First-principles data

With PBE+D3(BJ), we obtain for a bromine dopant on a selenium site (BrSe) (next to 3 Mo) in rhombohedral Mo₃S₄Se₄W (space group R3m) (site fraction 1/8) (remark: doubtful) a net spin magnetisation per cell of 0.207 μ_B and a highest spin magnetic moment among all atomic sites of 0.041 μ_B.